DFT results

1. TlNiO3 (Pnma, no. 62), (100) face, 10.6 Å thick film: GGA-PBEsol (remark: doubtful) WF 5.91 eV
2. Nb5IrRh4 (P4/mmm, no. 123), (110) face, 4.0 Å thick film: r2SCAN meta-GGA WF 4.23 eV
3. YTi2Al4 (I4/mmm, no. 139), (100) face, 3.4 Å thick film: HISS WF 4.46 eV
4. SrPtGa3 (I4mm, no. 107), (100) face, 8.7 Å thick film: GGA-PBEsol WF 3.87 eV
5. Sc5PtNi4 (P4/mmm, no. 123), (101) face, 9.3 Å thick film: r2SCAN meta-GGA WF 3.70 eV
6. Pd7Ag2, (10-11) film, about 11 Å thick ({311} on the underlying cubic axes), with Li for the outermost Ag: HSE06 hybrid DFT WF 4.28 eV
7. Nb2Au (P4/nmm), (100) surface, 5.0 Å film: r2SCAN+rVV10 WF 3.90 eV
8. Mg3YSc3 (P63/m), (0001) surface, 7.8 Å film: HSE03 WF 3.67 eV